Relaxed structures from a DFT study of Sc on Si's site at the Si core of the basal 90° Shockley partial in SiC (P63mc)

They can include metastable forms and reference structures, such as a clean host or a free molecule. Learned potentials proposed many of the starting structures, and made any amorphous part.

The defect in the dipole's cell (C448ScSi447, charge -1), relaxed in r2SCAN:
896
Lattice="19.5527 -20.1928 -1.5565 17.7566 20.1928 1.5522 0 0 12.3107" pbc="T T T"
Si 8.978 -2.387 -0.186
C 8.894 -5.504 -0.064
C 17.574 -17.97 -0.008
Si 19.362 -17.344 -0.005
C 19.448 -15.45 -0.009
Si 15.926 -14.805 -0.008
Si 21.236 -14.823 -0.011
C 15.965 -12.912 -0.01
C 21.28 -12.919 -0.014
Si 14.199 -12.286 -0.012
Si 19.507 -12.289 -0.012
Si 24.851 -12.305 -0.02
C 14.203 -10.409 -0.014
C 19.521 -10.395 -0.013
C 24.868 -10.393 -0.016
Si 12.428 -9.797 -0.016
Si 17.742 -9.769 -0.013
Si 28.435 -9.761 -0.017
Si 23.088 -9.747 -0.013
C 12.414 -7.921 -0.021
C 17.725 -7.875 -0.012
C 23.087 -7.833 -0.012
C 28.45 -7.833 -0.011
Si 8.886 -7.354 -0.037
Si 14.174 -7.288 -0.014
Si 19.496 -7.238 -0.011
Si 24.872 -7.179 -0.012
Si 30.251 -7.227 -0.006
C 14.135 -5.409 -0.01
C 19.445 -5.347 -0.011
C 24.853 -5.261 -0.011
C 30.294 -5.33 0.001
Si 10.649 -4.89 -0.021
Si 5.413 -4.811 -0.022
Si 15.879 -4.751 -0.008
Si 21.212 -4.697 -0.013
Si 32.109 -4.713 -0.001
Si 26.651 -4.577 0.012
C 10.656 -3.058 -0.01
C 5.495 -2.924 -0.019
C 15.777 -2.859 -0.002
C 21.093 -2.803 -0.018
C 32.219 -2.818 0.007
C 26.633 -2.611 0.045
Si 13.992 -2.257 0.001
Si 3.795 -2.237 0.012
Si 19.271 -2.193 -0.01
Si 24.681 -2.076 -0.01
Si 30.448 -2.147 0.005
C 13.783 -0.369 0.025
C 19.047 -0.309 -0.008
C 24.169 -0.254 -0.022
C 30.751 -0.266 0.015
C 36.012 -0.308 0
C 4.058 -0.344 0.073
Si 5.932 0.244 0.123
Si 11.99 0.226 0.069
Si 27.245 0.496 0.189
Si 9.405 0.203 1.201
C 8.076 -3.027 1.362
Si 25.107 0.505 1.378
C 8.964 2.094 1.412
C 20.229 -17.98 1.537
Si 22.035 -17.361 1.539
C 22.115 -15.464 1.53
C 16.8 -15.437 1.53
Si 18.576 -14.811 1.529
Si 23.915 -14.848 1.522
C 13.321 -12.889 1.529
C 18.62 -12.914 1.527
C 23.951 -12.936 1.521
Si 16.851 -12.287 1.527
Si 22.176 -12.292 1.525
C 11.548 -10.414 1.524
C 16.859 -10.402 1.526
C 22.193 -10.39 1.525
C 27.54 -10.408 1.521
Si 9.773 -9.808 1.52
Si 15.083 -9.783 1.526
Si 20.409 -9.759 1.527
Si 25.763 -9.747 1.523
C 9.767 -7.942 1.509
C 15.066 -7.897 1.524
C 20.397 -7.858 1.527
C 25.769 -7.824 1.526
Si 11.533 -7.329 1.524
Si 16.828 -7.259 1.527
Si 22.175 -7.217 1.527
Si 27.556 -7.177 1.528
C 6.261 -5.453 1.515
C 11.513 -5.466 1.528
C 16.778 -5.373 1.53
C 22.131 -5.321 1.526
C 27.568 -5.255 1.536
Si 8.034 -4.877 1.456
Si 13.246 -4.791 1.528
Si 18.533 -4.724 1.529
Si 23.908 -4.659 1.525
Si 29.4 -4.657 1.535
C 2.897 -2.87 1.543
C 13.171 -2.899 1.54
C 18.417 -2.831 1.531
C 23.797 -2.767 1.515
C 29.475 -2.763 1.542
Si 6.377 -2.357 1.526
Si 11.399 -2.313 1.525
Si 16.614 -2.217 1.539
Si 21.948 -2.164 1.523
Si 33.148 -2.184 1.545
C 21.656 -0.288 1.532
C 33.397 -0.294 1.535
Si 19.874 0.331 1.541
Si 35.176 0.329 1.543
C 14.375 2.175 1.548
C 19.706 2.225 1.541
C 24.906 2.368 1.533
Si 5.177 2.798 1.545
Si 10.748 2.755 1.514
Si 16.146 2.82 1.543
Si 21.449 2.874 1.539
Si 31.841 2.879 1.549
C 5.244 4.699 1.536
C 10.683 4.658 1.53
C 16.06 4.711 1.54
C 21.38 4.76 1.542
C 31.911 4.77 1.546
Si 7.052 5.309 1.508
Si 12.465 5.313 1.538
Si 17.83 5.356 1.539
Si 28.413 5.445 1.543
C 7.075 7.231 1.526
C 12.441 7.222 1.539
C 17.793 7.252 1.54
C 23.107 7.299 1.546
C 28.419 7.316 1.54
Si 10.652 7.851 1.537
Si 16.01 7.868 1.541
Si 21.335 7.895 1.542
Si 26.646 7.915 1.542
C 10.659 9.766 1.542
C 16.008 9.761 1.543
C 21.326 9.772 1.54
C 26.643 9.778 1.535
Si 14.231 10.396 1.544
Si 19.557 10.399 1.542
Si 24.868 10.386 1.537
C 14.258 12.3 1.549
C 19.574 12.289 1.544
C 24.868 12.254 1.533
Si 16.045 12.925 1.548
Si 21.35 12.901 1.541
C 21.394 14.783 1.543
Si 27.685 -2.045 1.602
C 11.155 -0.423 1.591
C 1.349 -0.317 1.555
C 16.387 -0.332 1.556
Si 3.152 0.303 1.57
Si 14.568 0.282 1.581
Si 29.934 0.376 1.554
C 3.35 2.196 1.553
C 30.07 2.278 1.56
Si 26.652 2.977 1.578
C 26.65 4.844 1.564
Si 23.131 5.422 1.551
C 16.107 14.818 1.552
Si 17.899 15.448 1.552
C 18.016 17.344 1.559
Si 16.267 17.99 1.559
C 28.15 -0.205 1.745
C 6.747 -0.521 1.76
C 8.279 -0.527 2.473
Si 8.812 -2.358 2.905
Si 8.886 -7.34 3.043
C 8.883 -5.479 3.019
Si 10.623 -4.834 3.048
Si 24.687 -2.104 3.033
C 24.371 -0.231 2.983
Si 22.538 0.365 3.035
Si 7.937 2.719 2.972
C 7.949 4.642 3.026
C 17.571 -17.967 3.073
Si 19.359 -17.343 3.074
C 19.447 -15.449 3.07
Si 15.94 -14.789 3.07
Si 21.234 -14.822 3.068
C 15.973 -12.902 3.068
C 21.279 -12.918 3.065
Si 14.202 -12.285 3.069
Si 19.507 -12.289 3.067
Si 24.853 -12.308 3.057
C 14.205 -10.41 3.066
C 19.52 -10.396 3.066
C 24.868 -10.395 3.062
Si 12.43 -9.802 3.063
Si 17.741 -9.77 3.067
Si 23.086 -9.751 3.065
Si 28.434 -9.758 3.062
C 12.42 -7.931 3.058
C 17.723 -7.876 3.067
C 23.082 -7.84 3.066
C 28.447 -7.829 3.069
Si 14.176 -7.289 3.062
Si 19.493 -7.24 3.067
Si 24.865 -7.19 3.065
Si 30.243 -7.208 3.076
C 14.138 -5.41 3.063
C 19.442 -5.35 3.068
C 24.841 -5.281 3.063
C 30.275 -5.294 3.088
Si 5.414 -4.816 3.065
Si 15.88 -4.749 3.069
Si 21.208 -4.702 3.066
Si 32.1 -4.702 3.079
Si 26.633 -4.607 3.065
C 5.501 -2.938 3.073
C 10.579 -2.938 3.055
C 15.774 -2.855 3.076
C 21.088 -2.811 3.065
C 32.2 -2.809 3.088
C 26.579 -2.68 3.058
Si 13.983 -2.25 3.084
Si 3.79 -2.246 3.082
Si 19.268 -2.196 3.071
Si 30.425 -2.11 3.083
C 13.698 -0.368 3.138
C 3.973 -0.348 3.114
C 19.032 -0.314 3.073
C 30.827 -0.251 3.052
C 36.021 -0.306 3.089
Si 5.766 0.241 3.148
Si 0.511 0.32 3.101
Si 17.239 0.311 3.085
Si 32.57 0.352 3.073
C 6.064 2.132 3.068
C 11.657 2.118 3.085
C 17.058 2.204 3.08
C 32.705 2.248 3.084
C 22.338 2.254 3.072
C 27.515 2.386 3.137
Si 13.448 2.78 3.088
Si 18.811 2.846 3.076
Si 24.061 2.927 3.079
Si 34.476 2.864 3.082
Si 29.267 2.991 3.092
C 13.371 4.678 3.079
C 18.729 4.733 3.078
C 24.017 4.805 3.087
C 29.29 4.847 3.082
Si 9.754 5.278 3.064
Si 15.152 5.333 3.08
Si 20.488 5.38 3.078
Si 25.772 5.448 3.092
Si 31.06 5.426 3.083
C 9.755 7.206 3.074
C 15.119 7.235 3.08
C 20.455 7.269 3.079
C 25.761 7.317 3.083
Si 7.976 7.865 3.069
Si 13.331 7.856 3.081
Si 18.678 7.88 3.079
Si 23.989 7.912 3.08
Si 29.304 7.911 3.08
C 13.334 9.759 3.083
C 18.671 9.767 3.08
C 23.982 9.779 3.077
Si 11.557 10.41 3.084
Si 16.899 10.398 3.082
Si 22.211 10.395 3.078
C 11.58 12.326 3.093
C 16.923 12.294 3.086
C 22.219 12.275 3.079
Si 13.376 12.94 3.09
Si 18.703 12.918 3.085
Si 23.993 12.871 3.072
C 13.432 14.835 3.097
C 18.761 14.807 3.088
Si 20.545 15.429 3.085
Si 15.237 15.46 3.094
C 15.355 17.355 3.101
Si 18.919 17.979 3.098
Si 11.819 0.217 3.186
Si 27.861 0.572 3.424
Si 8.34 0.213 4.294
C 8.061 -3.007 4.495
Si 29.965 0.53 4.506
C 8.792 2.081 4.503
C 20.223 -17.979 4.614
Si 22.029 -17.359 4.615
C 22.113 -15.463 4.606
C 16.796 -15.439 4.61
Si 18.574 -14.813 4.61
Si 23.913 -14.847 4.598
C 13.317 -12.897 4.607
C 18.619 -12.915 4.607
C 23.95 -12.935 4.597
Si 16.85 -12.288 4.609
Si 22.175 -12.293 4.603
C 11.548 -10.416 4.602
C 16.859 -10.402 4.607
C 22.191 -10.392 4.604
C 27.539 -10.408 4.598
Si 9.773 -9.811 4.596
Si 15.082 -9.782 4.606
Si 20.409 -9.76 4.606
Si 25.762 -9.748 4.602
C 9.768 -7.945 4.582
C 15.065 -7.896 4.604
C 20.397 -7.858 4.606
C 25.765 -7.825 4.605
Si 11.531 -7.327 4.588
Si 16.827 -7.259 4.606
Si 22.175 -7.218 4.605
Si 27.551 -7.174 4.608
C 6.261 -5.46 4.597
C 11.512 -5.461 4.581
C 16.778 -5.373 4.608
C 22.132 -5.321 4.606
C 27.544 -5.246 4.616
Si 8.025 -4.868 4.555
Si 13.253 -4.802 4.602
Si 18.534 -4.725 4.608
Si 23.912 -4.661 4.602
Si 29.349 -4.602 4.612
C 2.899 -2.864 4.624
C 13.185 -2.921 4.612
C 18.418 -2.833 4.612
C 23.813 -2.76 4.593
C 29.347 -2.629 4.614
Si 11.418 -2.367 4.625
Si 6.38 -2.298 4.609
Si 16.616 -2.218 4.616
Si 21.955 -2.164 4.598
Si 33.143 -2.179 4.617
C 16.4 -0.333 4.624
C 21.682 -0.286 4.574
C 33.383 -0.289 4.621
Si 14.592 0.284 4.64
Si 19.884 0.331 4.599
Si 35.166 0.332 4.626
Si 25.087 0.4 4.561
C 3.363 2.19 4.638
C 14.39 2.178 4.622
C 19.706 2.224 4.611
C 24.937 2.298 4.616
C 30.131 2.387 4.625
Si 10.679 2.683 4.598
Si 5.197 2.784 4.629
Si 16.153 2.823 4.619
Si 21.449 2.872 4.606
Si 31.881 2.926 4.625
C 10.65 4.617 4.609
C 5.251 4.689 4.616
C 16.064 4.713 4.618
C 21.38 4.759 4.613
C 26.645 4.848 4.635
C 31.933 4.802 4.622
Si 7.059 5.296 4.588
Si 12.448 5.293 4.615
Si 17.832 5.358 4.617
Si 23.129 5.425 4.612
Si 28.414 5.444 4.628
C 7.077 7.223 4.604
C 12.432 7.212 4.617
C 17.794 7.253 4.618
C 23.106 7.3 4.615
C 28.419 7.315 4.621
Si 10.65 7.851 4.614
Si 16.011 7.868 4.618
Si 21.334 7.896 4.617
Si 26.645 7.916 4.619
C 10.657 9.767 4.619
C 16.008 9.762 4.62
C 21.325 9.773 4.617
C 26.643 9.778 4.611
Si 14.232 10.398 4.622
Si 19.556 10.399 4.62
Si 24.869 10.389 4.614
C 14.26 12.302 4.626
C 19.574 12.288 4.622
C 24.869 12.26 4.61
Si 16.047 12.926 4.626
Si 21.349 12.901 4.62
C 16.109 14.818 4.63
C 21.394 14.781 4.622
Si 17.901 15.45 4.63
C 18.019 17.346 4.638
Si 16.27 17.991 4.639
Si 27.375 -2.05 4.653
C 6.595 -0.401 4.689
C 1.363 -0.316 4.651
C 26.833 -0.226 4.732
Si 3.179 0.299 4.672
Si 26.652 2.989 4.651
C 11.025 -0.537 4.835
C 9.484 -0.556 5.512
Si 8.978 -2.388 5.97
C 19.445 -15.452 6.15
Si 15.921 -14.809 6.148
Si 21.234 -14.824 6.147
C 15.963 -12.915 6.145
C 21.279 -12.92 6.144
Si 14.196 -12.29 6.147
Si 19.506 -12.29 6.146
Si 24.851 -12.306 6.136
C 14.202 -10.411 6.144
C 19.521 -10.396 6.145
C 24.867 -10.394 6.141
Si 12.427 -9.798 6.141
Si 17.741 -9.77 6.146
Si 23.085 -9.751 6.143
Si 28.434 -9.758 6.139
C 12.414 -7.921 6.135
C 17.725 -7.875 6.145
C 23.08 -7.841 6.145
C 28.447 -7.829 6.145
Si 8.886 -7.354 6.119
Si 14.174 -7.288 6.143
Si 19.495 -7.239 6.146
Si 24.862 -7.191 6.145
Si 30.244 -7.212 6.136
C 8.894 -5.504 6.091
C 14.135 -5.409 6.145
C 19.445 -5.348 6.147
C 24.835 -5.282 6.15
C 30.275 -5.301 6.132
Si 10.649 -4.89 6.135
Si 5.413 -4.811 6.134
Si 15.879 -4.751 6.148
Si 21.213 -4.698 6.146
Si 32.094 -4.696 6.144
C 10.656 -3.058 6.145
C 5.496 -2.924 6.137
C 21.098 -2.803 6.146
C 32.183 -2.796 6.141
Si 19.273 -2.194 6.15
Si 30.396 -2.102 6.137
C 24.223 -0.255 6.083
C 30.697 -0.219 6.099
Si 22.477 0.36 6.121
Si 32.505 0.361 6.136
C 11.684 2.119 6.141
C 22.326 2.256 6.14
Si 7.948 2.723 6.091
Si 24.041 2.959 6.131
C 7.953 4.645 6.125
C 24.009 4.824 6.142
Si 9.755 5.281 6.144
Si 7.976 7.865 6.146
C 17.562 -17.972 6.153
Si 19.355 -17.347 6.154
Si 26.626 -4.62 6.172
C 15.777 -2.859 6.154
C 26.562 -2.705 6.215
Si 13.992 -2.257 6.157
Si 3.796 -2.237 6.168
Si 24.655 -2.109 6.158
C 13.782 -0.369 6.181
C 4.058 -0.344 6.23
C 19.053 -0.31 6.152
C 36.005 -0.306 6.168
Si 11.989 0.226 6.225
Si 0.494 0.322 6.178
Si 17.238 0.311 6.165
C 6.095 2.142 6.185
C 17.059 2.203 6.16
C 32.692 2.249 6.164
C 27.486 2.378 6.194
Si 13.46 2.792 6.152
Si 18.815 2.843 6.154
Si 29.249 2.941 6.173
Si 34.468 2.861 6.166
C 13.376 4.685 6.154
C 18.731 4.732 6.155
C 29.281 4.817 6.167
Si 15.155 5.337 6.155
Si 20.491 5.379 6.153
Si 31.05 5.414 6.162
Si 25.769 5.458 6.166
C 9.755 7.208 6.151
C 15.12 7.237 6.156
C 20.457 7.268 6.155
C 25.76 7.324 6.158
Si 13.332 7.855 6.155
Si 18.679 7.88 6.157
Si 23.987 7.913 6.154
Si 29.304 7.91 6.161
C 13.334 9.759 6.158
C 18.671 9.766 6.159
C 23.981 9.779 6.152
Si 11.557 10.409 6.158
Si 16.899 10.397 6.16
Si 22.21 10.395 6.156
C 11.581 12.324 6.162
C 16.924 12.294 6.163
C 22.219 12.275 6.157
Si 13.376 12.942 6.165
Si 18.704 12.919 6.162
Si 23.994 12.868 6.151
C 13.431 14.839 6.169
C 18.762 14.808 6.166
Si 20.545 15.432 6.164
Si 15.236 15.462 6.169
C 15.351 17.358 6.174
Si 18.921 17.98 6.18
Si 5.933 0.244 6.279
Si 27.178 0.553 6.414
Si 9.405 0.203 7.356
C 8.076 -3.027 7.517
Si 25.033 0.591 7.509
Si 8.034 -4.877 7.612
C 28.209 -0.337 7.559
C 8.964 2.094 7.568
C 20.224 -17.982 7.693
Si 22.032 -17.362 7.694
C 22.113 -15.465 7.686
C 16.787 -15.447 7.687
Si 18.567 -14.817 7.687
Si 23.914 -14.849 7.678
C 13.315 -12.906 7.685
C 18.615 -12.918 7.684
C 23.951 -12.936 7.677
Si 16.845 -12.294 7.685
Si 22.175 -12.292 7.682
C 11.548 -10.418 7.68
C 16.858 -10.406 7.683
C 22.193 -10.39 7.683
C 27.54 -10.408 7.676
Si 9.773 -9.811 7.676
Si 15.082 -9.785 7.682
Si 20.41 -9.759 7.684
Si 25.763 -9.748 7.68
C 9.767 -7.944 7.665
C 15.066 -7.899 7.68
C 20.399 -7.857 7.685
C 25.769 -7.824 7.683
Si 11.532 -7.33 7.68
Si 16.828 -7.26 7.684
Si 22.177 -7.215 7.684
Si 27.556 -7.178 7.691
C 6.261 -5.454 7.671
C 11.513 -5.467 7.683
C 16.778 -5.373 7.686
C 22.135 -5.317 7.686
C 27.57 -5.253 7.701
Si 13.246 -4.791 7.683
Si 18.533 -4.724 7.686
Si 23.913 -4.654 7.691
Si 29.41 -4.677 7.691
C 2.895 -2.87 7.698
C 13.171 -2.899 7.695
C 18.417 -2.831 7.688
C 23.806 -2.754 7.702
C 29.496 -2.799 7.693
Si 6.377 -2.357 7.682
Si 11.399 -2.313 7.68
Si 16.614 -2.217 7.695
Si 21.954 -2.159 7.691
Si 33.127 -2.183 7.687
Si 27.718 -2.105 7.66
C 11.155 -0.423 7.746
C 1.347 -0.317 7.713
C 16.388 -0.332 7.711
C 21.697 -0.279 7.689
C 33.33 -0.29 7.693
Si 3.152 0.303 7.727
Si 14.568 0.282 7.736
Si 19.893 0.334 7.695
Si 35.14 0.329 7.701
Si 29.88 0.373 7.676
C 3.349 2.195 7.709
C 14.376 2.176 7.704
C 19.711 2.226 7.691
C 30.055 2.265 7.707
C 24.869 2.428 7.686
Si 5.177 2.798 7.701
Si 10.748 2.756 7.67
Si 16.148 2.821 7.698
Si 21.453 2.875 7.684
Si 31.824 2.873 7.704
Si 26.639 3.009 7.74
C 5.244 4.699 7.691
C 10.683 4.658 7.685
C 16.061 4.711 7.695
C 21.383 4.76 7.691
C 31.905 4.764 7.7
C 26.64 4.868 7.705
Si 7.052 5.309 7.664
Si 12.465 5.313 7.693
Si 17.832 5.356 7.694
Si 23.133 5.426 7.691
Si 28.413 5.439 7.709
C 7.075 7.231 7.681
C 12.44 7.223 7.695
C 17.794 7.252 7.695
C 23.109 7.301 7.692
C 28.421 7.312 7.699
Si 10.652 7.851 7.691
Si 16.011 7.868 7.696
Si 21.335 7.896 7.694
Si 26.647 7.913 7.698
C 10.657 9.767 7.695
C 16.008 9.761 7.698
C 21.326 9.773 7.695
C 26.643 9.777 7.69
Si 14.231 10.397 7.698
Si 19.557 10.399 7.697
Si 24.868 10.385 7.692
C 14.259 12.301 7.701
C 19.575 12.289 7.7
C 24.868 12.253 7.689
Si 16.046 12.926 7.702
Si 21.35 12.901 7.697
C 16.106 14.819 7.706
C 21.395 14.783 7.699
Si 17.899 15.449 7.706
C 18.014 17.346 7.714
Si 16.264 17.992 7.713
C 6.747 -0.521 7.915
C 8.279 -0.527 8.628
Si 8.812 -2.358 9.061
Si 7.937 2.719 9.127
C 17.56 -17.973 9.226
Si 19.352 -17.346 9.228
C 19.443 -15.452 9.225
Si 15.919 -14.812 9.226
Si 21.232 -14.823 9.223
C 15.962 -12.918 9.224
C 21.278 -12.919 9.22
Si 14.196 -12.294 9.223
Si 19.505 -12.29 9.222
Si 24.853 -12.307 9.213
C 14.204 -10.415 9.221
C 19.521 -10.396 9.222
C 24.869 -10.394 9.218
Si 12.43 -9.803 9.218
Si 17.741 -9.771 9.222
Si 28.435 -9.761 9.218
Si 23.09 -9.746 9.22
C 12.42 -7.932 9.213
C 17.725 -7.876 9.222
C 23.09 -7.83 9.222
C 28.45 -7.835 9.226
Si 8.886 -7.342 9.199
Si 14.176 -7.289 9.217
Si 19.495 -7.239 9.223
Si 24.877 -7.177 9.222
Si 30.252 -7.232 9.224
C 8.883 -5.48 9.174
C 14.137 -5.41 9.218
C 19.444 -5.348 9.224
C 24.864 -5.254 9.225
C 30.294 -5.339 9.229
Si 5.414 -4.817 9.22
Si 10.622 -4.834 9.203
Si 15.879 -4.749 9.224
Si 21.21 -4.697 9.223
Si 32.107 -4.714 9.229
Si 26.666 -4.568 9.239
C 5.501 -2.939 9.228
C 10.579 -2.939 9.21
C 15.773 -2.855 9.231
C 21.089 -2.806 9.224
C 32.212 -2.818 9.233
Si 13.982 -2.25 9.239
Si 3.79 -2.247 9.237
Si 19.269 -2.194 9.227
Si 30.436 -2.16 9.236
Si 24.722 -2.072 9.217
C 19.04 -0.312 9.224
C 30.685 -0.272 9.242
C 36.003 -0.307 9.24
C 24.437 -0.177 9.167
Si 17.243 0.312 9.238
Si 32.484 0.341 9.242
Si 22.566 0.388 9.209
C 6.065 2.132 9.223
C 11.658 2.118 9.24
C 17.062 2.205 9.234
C 32.67 2.232 9.243
C 22.328 2.265 9.227
Si 13.448 2.78 9.243
Si 18.817 2.847 9.23
Si 29.194 2.901 9.249
Si 34.452 2.853 9.242
Si 24.027 2.981 9.239
C 7.95 4.642 9.181
C 13.372 4.678 9.234
C 18.733 4.734 9.232
C 24.008 4.841 9.237
C 29.279 4.797 9.243
Si 9.754 5.278 9.219
Si 15.153 5.333 9.235
Si 20.493 5.38 9.232
Si 31.039 5.4 9.24
C 9.755 7.206 9.229
C 15.12 7.235 9.235
C 20.458 7.269 9.233
C 25.762 7.321 9.24
Si 7.976 7.864 9.223
Si 13.332 7.855 9.235
Si 18.68 7.88 9.234
Si 23.989 7.91 9.235
Si 29.304 7.906 9.238
C 13.334 9.759 9.237
C 18.671 9.767 9.236
C 23.981 9.777 9.232
Si 11.557 10.409 9.233
Si 16.899 10.398 9.237
Si 22.211 10.395 9.234
C 11.579 12.324 9.233
C 16.923 12.295 9.24
C 22.219 12.275 9.235
Si 13.374 12.942 9.238
Si 18.703 12.919 9.24
Si 23.993 12.87 9.228
C 13.427 14.839 9.239
C 18.76 14.808 9.243
Si 20.544 15.429 9.241
Si 15.232 15.463 9.243
C 15.341 17.361 9.247
C 26.675 -2.567 9.255
C 13.697 -0.368 9.293
C 3.975 -0.348 9.268
Si 5.766 0.241 9.303
Si 11.819 0.217 9.341
Sc 27.038 0.218 9.325
Si 0.501 0.319 9.254
C 27.448 2.381 9.255
Si 25.773 5.453 9.251
Si 18.917 17.979 9.253
Si 8.34 0.213 10.449
C 9.768 -7.946 10.737
Si 11.531 -7.327 10.743
C 11.511 -5.461 10.736
Si 8.025 -4.868 10.71
C 8.061 -3.007 10.651
C 23.829 -2.74 10.747
C 21.685 -0.279 10.729
C 8.792 2.081 10.658
Si 7.059 5.296 10.743
C 20.224 -17.98 10.765
Si 22.03 -17.359 10.768
C 22.113 -15.463 10.76
C 16.792 -15.445 10.764
Si 18.571 -14.815 10.763
Si 23.913 -14.847 10.752
C 13.315 -12.904 10.763
C 18.616 -12.917 10.761
C 23.951 -12.935 10.752
Si 16.847 -12.293 10.761
Si 22.175 -12.291 10.757
C 11.548 -10.417 10.757
C 16.858 -10.405 10.76
C 22.194 -10.388 10.758
C 27.54 -10.409 10.754
Si 9.773 -9.812 10.751
Si 15.082 -9.783 10.758
Si 20.411 -9.757 10.76
Si 25.764 -9.746 10.757
C 15.065 -7.896 10.758
C 20.402 -7.855 10.761
C 25.771 -7.82 10.761
Si 16.827 -7.259 10.76
Si 22.181 -7.21 10.761
Si 27.556 -7.172 10.764
C 6.261 -5.46 10.752
C 16.777 -5.373 10.763
C 22.141 -5.311 10.76
C 27.57 -5.236 10.776
Si 13.252 -4.802 10.757
Si 18.532 -4.724 10.763
Si 29.412 -4.675 10.77
Si 23.923 -4.642 10.758
C 2.898 -2.864 10.778
C 13.185 -2.921 10.767
C 18.415 -2.832 10.765
C 29.498 -2.793 10.778
Si 11.418 -2.367 10.78
Si 6.38 -2.298 10.764
Si 16.614 -2.218 10.77
Si 21.961 -2.155 10.754
Si 33.144 -2.19 10.774
C 6.596 -0.402 10.844
C 1.362 -0.318 10.801
C 16.401 -0.332 10.776
C 33.354 -0.297 10.772
Si 3.179 0.298 10.825
Si 14.593 0.285 10.793
Si 19.886 0.334 10.751
Si 35.149 0.327 10.776
Si 29.856 0.367 10.815
C 3.364 2.189 10.792
C 14.392 2.178 10.776
C 19.707 2.226 10.768
C 30.047 2.26 10.79
C 24.865 2.408 10.784
Si 10.679 2.683 10.753
Si 5.197 2.784 10.784
Si 16.155 2.824 10.773
Si 21.449 2.876 10.771
Si 31.816 2.868 10.782
Si 26.636 2.963 10.794
C 10.65 4.617 10.764
C 5.251 4.689 10.771
C 16.066 4.713 10.772
C 21.382 4.762 10.772
C 26.642 4.843 10.795
C 31.903 4.76 10.78
Si 12.448 5.293 10.77
Si 17.834 5.358 10.772
Si 23.13 5.432 10.778
Si 28.41 5.427 10.78
C 7.078 7.223 10.759
C 12.433 7.211 10.772
C 17.796 7.252 10.773
C 23.107 7.305 10.775
C 28.42 7.305 10.776
Si 10.65 7.852 10.769
Si 16.012 7.868 10.773
Si 21.334 7.897 10.773
Si 26.647 7.91 10.777
C 10.659 9.767 10.772
C 16.008 9.762 10.775
C 21.325 9.774 10.773
C 26.643 9.775 10.768
Si 14.232 10.398 10.775
Si 19.556 10.399 10.775
Si 24.869 10.386 10.77
C 14.258 12.302 10.778
C 19.573 12.289 10.777
C 24.869 12.257 10.766
Si 16.045 12.927 10.779
Si 21.349 12.9 10.775
C 16.105 14.82 10.782
C 21.393 14.781 10.777
Si 17.899 15.45 10.783
C 18.013 17.348 10.79
Si 16.261 17.99 10.79
Si 27.722 -2.069 10.876
Si 25.022 0.546 10.876
C 11.025 -0.537 10.99
C 28.155 -0.289 11.07
C 9.484 -0.556 11.667
Si 7.949 2.723 12.246
Si 0.498 0.321 12.326
Si 17.236 0.311 12.317
Si 32.528 0.344 12.322
Si 22.453 0.365 12.296
C 6.096 2.142 12.34
C 11.684 2.119 12.296
C 17.058 2.204 12.315
C 32.683 2.236 12.318
C 22.318 2.26 12.312
Si 13.46 2.792 12.307
Si 18.814 2.844 12.311
Si 29.227 2.92 12.33
Si 34.461 2.856 12.318
Si 24.029 2.975 12.321
C 7.954 4.645 12.28
C 13.377 4.685 12.309
C 18.731 4.732 12.311
C 24.005 4.836 12.322
C 29.278 4.803 12.322
Si 9.755 5.282 12.299
Si 15.155 5.336 12.309
Si 20.491 5.379 12.312
Si 25.773 5.445 12.328
Si 31.043 5.404 12.317
C 9.756 7.208 12.306
C 15.121 7.237 12.311
C 20.457 7.269 12.312
C 25.762 7.316 12.319
Si 7.976 7.864 12.301
Si 13.333 7.854 12.31
Si 18.679 7.88 12.313
Si 23.989 7.909 12.315
Si 29.303 7.908 12.312
C 13.336 9.757 12.313
C 18.671 9.767 12.314
C 23.982 9.776 12.31
Si 11.559 10.404 12.314
Si 16.898 10.398 12.315
Si 22.211 10.394 12.312
C 11.584 12.314 12.32
C 16.922 12.295 12.318
C 22.219 12.274 12.312
Si 13.377 12.937 12.32
Si 18.702 12.919 12.317
Si 23.994 12.867 12.307
C 13.434 14.832 12.324
C 18.76 14.809 12.321
Si 20.544 15.431 12.319
Si 15.237 15.459 12.324
C 15.352 17.356 12.33
Si 18.919 17.979 12.333
C 27.475 2.362 12.359
